Calculated properties

Task: estimate the RPBE//rev-vdW-DF2 result for the reaction Rh(CH2CHCH2)(CO)2* → Rh(CO)2* + CH2CHCH2* on Al/Rh-terminated RhAl(110) precovered with 15.8 Al per nm² (1.01 nm² cell) (remark: the surface itself rearranges; DFT didn't follow the whole path; the saddle is mainly another motion than the bond's breaking).
Answer: reaction barrier measured from the adsorbed reactant 0.11 eV and transition-state energy referenced to the vapour-phase reactant -0.36 eV

Task: estimate the HISS result for O_i near the amorphous SiO<sub>2</sub>/amorphous InGaZnO<sub>4</sub> interface, model 2 (4.0 Å into the amorphous InGaZnO4 from interface 2, bonded to 2 In + 1 Zn at charge +1, bonded to 2 In + 1 Zn at charge -2, Fermi level at the VBM of amorphous InGaZnO4, against O2 molecules) (remark: one site in one model; the defect moves or rebonds away from this site; not converged with the cell's size; its depth differs with its charge; not checked against measurements).
Answer: E^f (q = -1) 3.22 eV

Q: What does BEEF-vdW on rev-vdW-DF2 geometries give for an ordered monolayer of the carboxylic acid C19H38O2 (R-COOH → RCOO* + ½ H2, R = octadecyl) on bare CoSi2(111), ending in a Si-Co-Si trilayer (3.28 molecules/nm², 2 per cell) (remark: this kind of calculation missed its lab check; such changes were mostly too negative)?
A: The work-function modification Δϕ due to the coating is -2.20 eV.

Q: What does r2SCAN+rVV10//rev-vdW-DF2 give for Ti(CH3CH(CH3)O)4 adsorbed on Si-terminated C54-TiSi2(111) precovered with 3.3 N(CH3)2 per nm² (slab cell with a surface area of 1.82 nm²) (remark: the same calculation in rev-vdW-DF2 missed its lab check on clean surfaces)?
A: The adsorption energy ΔE<sub>ads</sub> (exothermic negative) is -0.89 eV.

Q: What does r²SCAN give for a pair made of a Zn-for-Ga substitution and a Zn-for-Ga substitution (Zn<sub>Ga</sub>–Zn<sub>Ga</sub>) in monoclinic Ga<sub>2</sub>O<sub>3</sub> (global-minimum configuration found for each charge state) (remark: the pair may not be bound; not checked against measurements)?
A: The Ω<sub>rel</sub> for q = -2 with E<sub>F</sub> at the valence-band maximum is 6.1 Å³, the relaxation volume (charge state -2, electron reservoir at the CBM) is -8.3 Å³, the gradient of formation energy against tensile biaxial strain, (001) plane, charge -2, p-type limit (E<sub>F</sub> at VBM) is -91 meV/% and the strain coefficient of the formation energy for uniaxial stress along [100], tension positive, charge state q = -2, E<sub>F</sub> = VBM is -26 meV/%.

Task: estimate the r2SCAN on HSE06 geometries result for an Os-for-Ga substitution (Os<sub>Ga</sub>) in GaN (charge +3, spin 1, about C3v symmetry, nucleus: Ga with 4 N at 1.91 to 2.07 Å, 3.27 Å from the atom with the most spin, mean of 6 alike) (remark: the isotropic part lacks core polarization; in a test radical the isotropic part was over 25% off the all-electron value).
Answer: ⁶⁹Ga isotropic hyperfine coupling 20.2 MHz and dipolar hyperfine coupling T(⁶⁹Ga) (A∥ = A<sub>iso</sub> + 2T) 3.83 MHz

Task: estimate the PBEsol on HSE06 geometries result for Bi on Sn's site in rutile SnO2 (P42/mnm) (charge 0, spin 1/2, about D2h symmetry, nucleus: Sn with 6 O at 2.04 to 2.08 Å, 3.78 Å from the atom with the most spin, mean of 4 alike) (remark: the isotropic part lacks core polarization).
Answer: a<sub>iso</sub>(¹¹⁹Sn) -285 MHz and anisotropic ¹¹⁹Sn hyperfine coupling constant b (A∥ = a + 2b) -2.83 MHz

Task: estimate the HSE06 on r2SCAN+rVV10 geometries result for polar orthorhombic (Pca21) Hf<sub>0.5</sub>Zr<sub>0.5</sub>O<sub>2</sub> with Sr on 3.12% of the cation sites and compensating vacancies on 1.56% of the O sites ((111) layer, 0% biaxial strain, one quasi-random Zr<sub>16</sub>Hf<sub>15</sub>SrO<sub>63</sub> structure, lowest polarization-inversion path found with no constraint on the path, 32 formula units).
Answer: calculated band-gap energy (at the transition state) 5.68 eV